Calculated properties

Pb5Sn3 [P-43m, cubic] | LDA | electronic DOS in a window of about ±0.2 eV centered on the Fermi energy: 0.127 states/eV per atom
Pb3Gd [R-3m, rhombohedral] | r2SCAN | calculated E_gap: 0.0 eV
NaIn2GaCl4 [P2/m] | r2SCAN | min. optical phonon freq. at Γ (imag. as negative): -57.30 cm^-1 | relative permittivity εr (electronic contribution, averaged over directions): 4.612 | n_avg (long-wavelength limit, mean over directions): 2.148
digallium trisulfide [Imm2, orthorhombic], (001) biaxial strain, ε = +1% | SCAN+rVV10 | energy difference ΔE with respect to the unstrained lattice: 0.798 meV/atom | ⟨σ∥⟩ (tension positive): 0.585 GPa
Hg4S3Te [Pmn21] | PBEsol+D3(BJ) | ΔEf: -0.2 eV per atom
GaIr2Sc3 [P4/mmm, tetragonal] | HSE06 | bulk modulus B: 136 GPa
Zn2PtCa [P4/mmm, tetragonal] | HSE06 | min. optical phonon freq. at Γ (imag. as negative): -41.51 cm^-1
IrLa6O12 [R-3, rhombohedral] | AM05 | magnetization M: 0.2 Bohr magnetons per atom